Simulation summary

According to r2SCAN+rVV10, LiSc4Se5 (R-3m) has a net magnetization of 0.00 μB/atom.

According to r2SCAN+rVV10, SrPo (Fm-3m) has a net magnetization of 0.00 μB/atom.

At the r2SCAN+rVV10 level, orthorhombic PbCsCl2F (Amm2, #38) shows a net magnetization of 0.00 μB/atom.

According to r²SCAN, PrCo3O6 (Cm) (remark: 4f moments left out) has a net magnetization of 0.00 μB/atom.

At the r²SCAN level, trigonal ULi2Cl6 (P-31m, #162) (remark: the magnetic order is undecided) shows a net magnetization of 0.22 μB/atom.

According to r²SCAN, tetragonal dipotassium monoxide (P42/mnm, #136) has a net magnetization of 0.00 μB/atom.

At the r²SCAN level, Ca3Lu(BO3)3 (Ama2) shows a net magnetization of 0.00 μB/atom.

At the r²SCAN level, NbRh2B2 (Imm2) shows a net magnetization of 0.00 μB/atom.